Simulation summary

1. amorphous InGaZnO4 of low density (4.75 g/cm³), In atom (bonded to 6 O; 4.00 Å from the defect) at an O vacancy holding one H (charge -1; as H on metal; the missing O was bonded to 1 In, 1 Ga and 2 Zn; nearest metals Zn at 1.7 Å, Ga at 2.0 Å, Zn at 2.3 Å, In at 2.5 Å and Zn at 3.2 Å): DFT (r2SCAN) (remark: not checked against measurements; a learned potential made the glass; it may ionize in a larger cell; metals trap two of the electrons, and in HSE06 such forms are almost never as stable as charge +1; without the cell's charged background, about 0.2 eV higher per unit of positive charge; with the core hole its sign may differ) initial-state indium 1s core-electron binding energy minus its mean value in the film without defects 0.12 eV, initial-state In 1s core-level shift (CLS) from the same atom's binding energy in the pristine structure -0.08 eV
2. quartz (silicon dioxide) (No. 154), nitrogen-nitrogen pair (N$_\text{O}$–N$_\text{O}$), charge +1, spin 1/2, about C1 symmetry, nucleus: Si with 3 O at 1.59 to 1.62 Å and 1 N at 1.85 Å, 2.79 Å from the atom with the most spin: PBEsol on HSE06 geometries N↑ − N↓ in the atom's Voronoi cell 0.005 electrons